Computed values

Calculations on ordered Zr0.5Ti0.5Si [Pmn2_1, orthorhombic] (at p = 2.5 GPa) with DFT-PBE yield a volume of 16 Å³/atom.